First-principles data

Formula & System & Theory & Remark & Energy of the crystal that it was cut from relative to the bulk monoclinic (P21/c) phase [meV per cation] \\
\hline
nonpolar o-phase (Pbcn) ZrO$_2$ (111) film with 5 layers of metal ions and vacuum on both sides & hkl in the 5.0 × 5.6 × 5.2 Å cell setting, 1 HF/48 Å² adsorbed on each face & r2SCAN+rVV10 & not checked against measurements & 142.5 \\
a free-standing (011) film of 8 cation layers cut from polar orthorhombic (Pca21) HfO2 & polar axis c, in-plane lattice relaxed, with areas as cut, bare, faces named by its polarization as cut & r2SCAN+rVV10 & not checked against measurements & 44.8 \\
vacuum-separated Hf$_{0.5}$Zr$_{0.5}$O$_2$ (112) slab containing 8 cation planes and constructed from the tetragonal structure (space group P42/nmc) & planes indexed in a 3.6 × 3.6 × 5.2 Å lattice, alternating hafnium and zirconium planes, 2 F replacing oxygen at each of 1 site(s) per 37 Å² per face & PBEsol on r2SCAN+rVV10 geometries & not checked against measurements & 106.6 \\